First-principles data

Within rev-vdW-DF2, GaGe2Br4F3 in #187 is found to have a magnetic moment of 0.00 μ_B/atom.

PbI2 in P21/m was studied in HSE06 hybrid DFT, where its computed bandgap energy equals 2.89 eV. As measured, PbI2 (hexagonal, P-3m1) has a band gap of 2.3 eV (300 K, direct).

Within r2SCAN+rVV10, HBTeO4 in P1 is found to have a magnetic moment of 0.00 μ_B/atom.

CrB-type ScGa was studied in r2SCAN meta-GGA (remark: the magnetic order is undecided), where its maximum local moment m_max equals 0.09 μB, its net magnetization equals 0.05 T, its magnitude of the spin polarisation P at the Fermi energy equals 23 % and its energetic preference for ferromagnetism over the lowest-lying alternative ordering equals 1 meV per magnetic atom.

TlFeS2 in I-4m2 was studied in r2SCAN+rVV10, where its DOS effective mass of electrons mde equals 1.78 m0, its lightest principal electron mass equals 1.17 m0, its effective electron mass mn* in the direction of largest mass equals 7.38 m0, its interband spacing to the next-higher band at the electron band edge equals 0.21 eV, its m*_DOS,h equals 2.81 m0 and its smallest principal effective mass of holes equals 0.76 m0.

Within evGW0 from PBE, rutile SnO2 is found to have a minimum direct band gap (evGW0) of 3.26 eV. In experiments on it, the band gap is 3.6 eV (tetragonal).

Within r2SCAN+D4, P2Te4O13 in #14 is found to have a formation enthalpy of -1.58 eV atom⁻¹. Experimentally, Te8O10(PO4)4 (phase not stated) has a formation enthalpy of -5844 kJ/mol (298 K).

Within r2SCAN, for the best-conducting or the mean polarisation, CaSn2Sb2Te in P4/nmm (remark: above a zero of ε1 at 4.63 eV that is too damped to count) is found to have an energy of the lowest-lying plasmon mode for the most conducting or the mean polarization of 14.71 eV.

BeF6 in I4/mmm was studied in HSE06, on the structure from r2SCAN, where its ion-clamped dielectric constant from the HSE06 hybrid functional equals 1.68.

Within r2SCAN, from the optical spectrum, TaSeS in #186 is found to have a plasma frequency of the Drude term of 2.97 eV.

NbOs3 in #221 was studied in r2SCAN meta-GGA, where its V/N equals 14.9 Å³/atom.

Within r2SCAN+U, La2CoAlO6 in #148 (remark: without LO-TO splitting) is found to have an ω_max(Γ) of 761 1/cm.